Simulation summary

Compound; Space group; System; Functional; Result
scandium zirconium nitride ScZrN₂; No. 123; -0.5% [110] uniaxial strain; DFT (PBEsol); "density of states within about 0.2 eV of the Fermi level 0.217 states/eV per atom; mean Fermi velocity 8.864 10⁵ m/s; energy relative to the unstrained cell 0.446 meV/atom; uniaxial stress, positive in tension -2.497 GPa"
tantalum niobium vanadium nitride TaNbVN₃; No. 38; -; vdW-DF-cx; density of states within about 0.2 eV of the Fermi level 0.139 states/eV per atom